Calculated properties

Q: What does r2SCAN+SOC give for valence-band holes in cubic copper(I) tetracyanoborate (P-43m, No. 215) (remark: The holes are so heavy that they may hop rather than move in bands, which the calculation assumes)?
A: The S at carrier concentration 1e+18 cm⁻³ and T = 600 K is 869 μV K⁻¹, the S at carrier concentration 1e+19 cm⁻³ and T = 600 K is 670 μV K⁻¹, the S at carrier concentration 1e+20 cm⁻³ and T = 600 K is 472 μV K⁻¹ and the S at carrier concentration 1e+21 cm⁻³ and T = 600 K is 274 μV K⁻¹.

Q: What does HSE06+SOC give for valence-band holes in orthorhombic platinum tetrafluoride (Fdd2, No. 43) (remark: The holes are so heavy that they may hop rather than move in bands, which the calculation assumes)?
A: The S at carrier concentration 1e+18 cm⁻³ and T = 600 K is 845 μV K⁻¹, the S at carrier concentration 1e+19 cm⁻³ and T = 600 K is 646 μV K⁻¹, the S at carrier concentration 1e+20 cm⁻³ and T = 600 K is 448 μV K⁻¹ and the S at carrier concentration 1e+21 cm⁻³ and T = 600 K is 248 μV K⁻¹.

Task: estimate the r2SCAN+SOC result for valence-band holes in cubic CdZn3Te4 (P-43m, No. 215).
Answer: S at carrier concentration 1e+18 cm⁻³ and T = 600 K 560 μV K⁻¹, S at carrier concentration 1e+19 cm⁻³ and T = 600 K 363 μV K⁻¹, S at carrier concentration 1e+20 cm⁻³ and T = 600 K 178 μV K⁻¹ and S at carrier concentration 1e+21 cm⁻³ and T = 600 K 61 μV K⁻¹

Q: What does r2SCAN+SOC give for conduction-band electrons in molybdenum trioxide-II?
A: The S at carrier concentration 1e+18 cm⁻³ and T = 600 K is -685 μV K⁻¹, the S at carrier concentration 1e+19 cm⁻³ and T = 600 K is -487 μV K⁻¹, the S at carrier concentration 1e+20 cm⁻³ and T = 600 K is -291 μV K⁻¹ and the S at carrier concentration 1e+21 cm⁻³ and T = 600 K is -114 μV K⁻¹.

Q: What does HSE06+SOC give for electrons in Mg2CdO3 (Cc)?
A: The S at carrier concentration 1e+18 cm⁻³ and T = 600 K is -442 μV K⁻¹, the S at carrier concentration 1e+19 cm⁻³ and T = 600 K is -249 μV K⁻¹ and the S at carrier concentration 1e+20 cm⁻³ and T = 600 K is -91 μV K⁻¹.

Q: What does HSE06+SOC give for electrons in β-TeO2 (Pbca)?
A: The S at carrier concentration 1e+18 cm⁻³ and T = 600 K is -509 μV K⁻¹, the S at carrier concentration 1e+19 cm⁻³ and T = 600 K is -312 μV K⁻¹ and the S at carrier concentration 1e+20 cm⁻³ and T = 600 K is -134 μV K⁻¹.

Q: What does r2SCAN+SOC give for valence-band holes in orthorhombic NaCdVO4 (Cmcm, No. 63)?
A: The S at carrier concentration 1e+18 cm⁻³ and T = 600 K is 728 μV K⁻¹, the S at carrier concentration 1e+19 cm⁻³ and T = 600 K is 530 μV K⁻¹, the S at carrier concentration 1e+20 cm⁻³ and T = 600 K is 339 μV K⁻¹ and the S at carrier concentration 1e+21 cm⁻³ and T = 600 K is 181 μV K⁻¹.

Q: What does HSE06+SOC give for valence-band holes in orthorhombic YCuHfS4 (Imma, No. 74)?
A: The S at carrier concentration 1e+18 cm⁻³ and T = 600 K is 560 μV K⁻¹, the S at carrier concentration 1e+19 cm⁻³ and T = 600 K is 365 μV K⁻¹, the S at carrier concentration 1e+20 cm⁻³ and T = 600 K is 196 μV K⁻¹ and the S at carrier concentration 1e+21 cm⁻³ and T = 600 K is 98 μV K⁻¹.

Task: estimate the r2SCAN+SOC result for valence-band holes in monoclinic Ba3Cd2Sb4 (C2/m, No. 12) (remark: The undoped crystal's own electrons and holes change the coefficient by 10 μV/K or more up to 10²⁰ per cm³ at 300 K, up to 10²⁰ at 600 K and up to 10²¹ at 900 K, and the second set's often at heavier doping and lower temperature too. Those values, of which some even have their sign reversed, hang on the overlap, and on giving electrons and holes the same relaxation time. r2SCAN can close a real gap. HSE06 gives these bands no gap).
Answer: S at carrier concentration 1e+18 cm⁻³ and T = 600 K -9 μV K⁻¹, S at carrier concentration 1e+19 cm⁻³ and T = 600 K -7 μV K⁻¹, S at carrier concentration 1e+20 cm⁻³ and T = 600 K 10 μV K⁻¹ and S at carrier concentration 1e+21 cm⁻³ and T = 600 K 24 μV K⁻¹

Q: What does HSE06+SOC give for holes in La6ZnGe2S14 (P3)?
A: The S at carrier concentration 1e+18 cm⁻³ and T = 600 K is 639 μV K⁻¹, the S at carrier concentration 1e+19 cm⁻³ and T = 600 K is 442 μV K⁻¹, the S at carrier concentration 1e+20 cm⁻³ and T = 600 K is 256 μV K⁻¹ and the S at carrier concentration 1e+21 cm⁻³ and T = 600 K is 118 μV K⁻¹.

Task: estimate the HSE06+SOC result for electrons in Au3ScO6 (P-1).
Answer: S at carrier concentration 1e+18 cm⁻³ and T = 600 K -769 μV K⁻¹, S at carrier concentration 1e+19 cm⁻³ and T = 600 K -571 μV K⁻¹, S at carrier concentration 1e+20 cm⁻³ and T = 600 K -373 μV K⁻¹ and S at carrier concentration 1e+21 cm⁻³ and T = 600 K -177 μV K⁻¹

Q: What does HSE06+SOC give for conduction-band electrons in orthorhombic Y2ZrO5 (Pnma, No. 62)?
A: The S at carrier concentration 1e+18 cm⁻³ and T = 600 K is -547 μV K⁻¹, the S at carrier concentration 1e+19 cm⁻³ and T = 600 K is -350 μV K⁻¹, the S at carrier concentration 1e+20 cm⁻³ and T = 600 K is -167 μV K⁻¹ and the S at carrier concentration 1e+21 cm⁻³ and T = 600 K is -46 μV K⁻¹.

Task: estimate the HSE06+SOC result for holes in sulvanite-type Cu3VTe4 (P-43m).
Answer: S at carrier concentration 1e+18 cm⁻³ and T = 600 K 553 μV K⁻¹, S at carrier concentration 1e+19 cm⁻³ and T = 600 K 357 μV K⁻¹, S at carrier concentration 1e+20 cm⁻³ and T = 600 K 180 μV K⁻¹ and S at carrier concentration 1e+21 cm⁻³ and T = 600 K 68 μV K⁻¹

Task: estimate the r2SCAN+SOC result for valence-band holes in sodalite-type Ca4Al6O12Te (remark: The holes are so heavy that they may hop rather than move in bands, which the calculation assumes).
Answer: S at carrier concentration 1e+18 cm⁻³ and T = 600 K 787 μV K⁻¹, S at carrier concentration 1e+19 cm⁻³ and T = 600 K 589 μV K⁻¹, S at carrier concentration 1e+20 cm⁻³ and T = 600 K 390 μV K⁻¹ and S at carrier concentration 1e+21 cm⁻³ and T = 600 K 184 μV K⁻¹

Q: What does HSE06+SOC give for electrons in Ba3YInS6 (R-3c)?
A: The S at carrier concentration 1e+18 cm⁻³ and T = 600 K is -595 μV K⁻¹, the S at carrier concentration 1e+19 cm⁻³ and T = 600 K is -400 μV K⁻¹, the S at carrier concentration 1e+20 cm⁻³ and T = 600 K is -229 μV K⁻¹ and the S at carrier concentration 1e+21 cm⁻³ and T = 600 K is -108 μV K⁻¹.

Task: estimate the r2SCAN+SOC result for valence-band holes in cubic SrPdSi (P213, No. 198) (remark: The undoped crystal's own electrons and holes change the coefficient by 10 μV/K or more up to 10²¹ per cm³ at 300 K, up to 10²¹ at 600 K and up to 10²¹ at 900 K, and the second set's often at heavier doping and lower temperature too. Those values hang on the overlap, and on giving electrons and holes the same relaxation time. HSE06 gives these bands no gap).
Answer: S at carrier concentration 1e+18 cm⁻³ and T = 600 K 19 μV K⁻¹, S at carrier concentration 1e+19 cm⁻³ and T = 600 K 19 μV K⁻¹, S at carrier concentration 1e+20 cm⁻³ and T = 600 K 19 μV K⁻¹ and S at carrier concentration 1e+21 cm⁻³ and T = 600 K 19 μV K⁻¹

Task: estimate the HSE06+SOC result for holes in GeP2S6 (R3).
Answer: S at carrier concentration 1e+18 cm⁻³ and T = 600 K 798 μV K⁻¹, S at carrier concentration 1e+19 cm⁻³ and T = 600 K 599 μV K⁻¹, S at carrier concentration 1e+20 cm⁻³ and T = 600 K 401 μV K⁻¹ and S at carrier concentration 1e+21 cm⁻³ and T = 600 K 201 μV K⁻¹

Q: What does r2SCAN+SOC give for conduction-band electrons in tetragonal Ba2SrMoO6 (I4/m, No. 87)?
A: The S at carrier concentration 1e+18 cm⁻³ and T = 600 K is -672 μV K⁻¹, the S at carrier concentration 1e+19 cm⁻³ and T = 600 K is -474 μV K⁻¹, the S at carrier concentration 1e+20 cm⁻³ and T = 600 K is -281 μV K⁻¹ and the S at carrier concentration 1e+21 cm⁻³ and T = 600 K is -118 μV K⁻¹.

Task: estimate the HSE06+SOC result for valence-band holes in hexagonal boron nitride (P-6m2, No. 187).
Answer: S at carrier concentration 1e+18 cm⁻³ and T = 600 K 776 μV K⁻¹, S at carrier concentration 1e+19 cm⁻³ and T = 600 K 578 μV K⁻¹, S at carrier concentration 1e+20 cm⁻³ and T = 600 K 379 μV K⁻¹ and S at carrier concentration 1e+21 cm⁻³ and T = 600 K 180 μV K⁻¹

Q: What does r2SCAN+SOC give for valence-band holes in orthorhombic Ba3CaSe4 (Cmmm, No. 65)?
A: The S at carrier concentration 1e+18 cm⁻³ and T = 600 K is 641 μV K⁻¹, the S at carrier concentration 1e+19 cm⁻³ and T = 600 K is 444 μV K⁻¹, the S at carrier concentration 1e+20 cm⁻³ and T = 600 K is 255 μV K⁻¹ and the S at carrier concentration 1e+21 cm⁻³ and T = 600 K is 112 μV K⁻¹.

Task: estimate the HSE06+SOC result for electrons in Hg2Cd2ZnSe5 (I-4m2).
Answer: S at carrier concentration 1e+18 cm⁻³ and T = 600 K -261 μV K⁻¹ and S at carrier concentration 1e+19 cm⁻³ and T = 600 K -106 μV K⁻¹

Q: What does HSE06+SOC give for electrons in CuGa(SO4)2 (C2/m)?
A: The S at carrier concentration 1e+18 cm⁻³ and T = 600 K is -507 μV K⁻¹, the S at carrier concentration 1e+19 cm⁻³ and T = 600 K is -311 μV K⁻¹ and the S at carrier concentration 1e+20 cm⁻³ and T = 600 K is -134 μV K⁻¹.

Q: What does HSE06+SOC give for conduction-band electrons in tetragonal ZrSnO4 (I41/a, No. 88)?
A: The S at carrier concentration 1e+18 cm⁻³ and T = 600 K is -496 μV K⁻¹, the S at carrier concentration 1e+19 cm⁻³ and T = 600 K is -301 μV K⁻¹, the S at carrier concentration 1e+20 cm⁻³ and T = 600 K is -128 μV K⁻¹ and the S at carrier concentration 1e+21 cm⁻³ and T = 600 K is -68 μV K⁻¹.

Task: estimate the HSE06+SOC result for valence-band holes in tetragonal silver hexafluorotantalate (P42/mcm, No. 132) (remark: The holes are so heavy that they may hop rather than move in bands, which the calculation assumes).
Answer: S at carrier concentration 1e+18 cm⁻³ and T = 600 K 823 μV K⁻¹, S at carrier concentration 1e+19 cm⁻³ and T = 600 K 624 μV K⁻¹, S at carrier concentration 1e+20 cm⁻³ and T = 600 K 426 μV K⁻¹ and S at carrier concentration 1e+21 cm⁻³ and T = 600 K 226 μV K⁻¹

Task: estimate the HSE06+SOC result for valence-band holes in alpha-cristobalite silica (P41212, No. 92).
Answer: S at carrier concentration 1e+18 cm⁻³ and T = 600 K 754 μV K⁻¹, S at carrier concentration 1e+19 cm⁻³ and T = 600 K 556 μV K⁻¹, S at carrier concentration 1e+20 cm⁻³ and T = 600 K 363 μV K⁻¹ and S at carrier concentration 1e+21 cm⁻³ and T = 600 K 200 μV K⁻¹

Task: estimate the r2SCAN+SOC result for holes in Ho2Mo2C3 (C2/m) (remark: The undoped crystal's own electrons and holes change the coefficient by 10 μV/K or more up to 10²¹ per cm³ at 300 K, up to 10²¹ at 600 K and up to 10²¹ at 900 K, and the second set's often at heavier doping and lower temperature too. Those values, of which some even have their sign reversed, hang on the overlap, and on giving electrons and holes the same relaxation time. r2SCAN can close a real gap).
Answer: S at carrier concentration 1e+18 cm⁻³ and T = 600 K -15 μV K⁻¹, S at carrier concentration 1e+19 cm⁻³ and T = 600 K -15 μV K⁻¹, S at carrier concentration 1e+20 cm⁻³ and T = 600 K -14 μV K⁻¹ and S at carrier concentration 1e+21 cm⁻³ and T = 600 K -7 μV K⁻¹

Task: estimate the r2SCAN+SOC result for conduction-band electrons in monoclinic Ag3SbSe2S2 (C2, No. 5) (remark: The undoped crystal's own electrons and holes change the coefficient by 10 μV/K or more up to 10¹⁸ per cm³ at 900 K, and the second set's often at heavier doping and lower temperature too. Those values hang on the gap, and on giving electrons and holes the same relaxation time. r2SCAN usually makes a gap too narrow. HSE06 gives these bands a gap of 1.07 eV).
Answer: S at carrier concentration 1e+18 cm⁻³ and T = 600 K -376 μV K⁻¹, S at carrier concentration 1e+19 cm⁻³ and T = 600 K -196 μV K⁻¹ and S at carrier concentration 1e+20 cm⁻³ and T = 600 K -75 μV K⁻¹

Task: estimate the r2SCAN+SOC result for conduction-band electrons in monoclinic AgBiSnS3 (P21/m, No. 11) (remark: The undoped crystal's own electrons and holes change the coefficient by 10 μV/K or more up to 10¹⁸ per cm³ at 900 K, and the second set's often at heavier doping and lower temperature too. Those values hang on the gap, and on giving electrons and holes the same relaxation time. r2SCAN usually makes a gap too narrow. HSE06 gives these bands a gap of 1.23 eV).
Answer: S at carrier concentration 1e+18 cm⁻³ and T = 600 K -650 μV K⁻¹, S at carrier concentration 1e+19 cm⁻³ and T = 600 K -453 μV K⁻¹, S at carrier concentration 1e+20 cm⁻³ and T = 600 K -262 μV K⁻¹ and S at carrier concentration 1e+21 cm⁻³ and T = 600 K -105 μV K⁻¹

Q: What does HSE06+SOC give for conduction-band electrons in rhombohedral tellurium (R-3, No. 148)?
A: The S at carrier concentration 1e+18 cm⁻³ and T = 600 K is -634 μV K⁻¹, the S at carrier concentration 1e+19 cm⁻³ and T = 600 K is -447 μV K⁻¹, the S at carrier concentration 1e+20 cm⁻³ and T = 600 K is -264 μV K⁻¹ and the S at carrier concentration 1e+21 cm⁻³ and T = 600 K is -116 μV K⁻¹.

Task: estimate the r2SCAN+SOC result for holes in β-GeSe2 (P21/c).
Answer: S at carrier concentration 1e+18 cm⁻³ and T = 600 K 666 μV K⁻¹, S at carrier concentration 1e+19 cm⁻³ and T = 600 K 468 μV K⁻¹, S at carrier concentration 1e+20 cm⁻³ and T = 600 K 271 μV K⁻¹ and S at carrier concentration 1e+21 cm⁻³ and T = 600 K 82 μV K⁻¹

Task: estimate the HSE06+SOC result for electrons in Ba2BiNbO6 (R-3).
Answer: S at carrier concentration 1e+18 cm⁻³ and T = 600 K -606 μV K⁻¹, S at carrier concentration 1e+19 cm⁻³ and T = 600 K -409 μV K⁻¹, S at carrier concentration 1e+20 cm⁻³ and T = 600 K -221 μV K⁻¹ and S at carrier concentration 1e+21 cm⁻³ and T = 600 K -86 μV K⁻¹

Q: What does HSE06+SOC give for conduction-band electrons in monoclinic Ag2Ga2TeS3 (C2, No. 5)?
A: The S at carrier concentration 1e+18 cm⁻³ and T = 600 K is -358 μV K⁻¹, the S at carrier concentration 1e+19 cm⁻³ and T = 600 K is -174 μV K⁻¹ and the S at carrier concentration 1e+20 cm⁻³ and T = 600 K is -54 μV K⁻¹.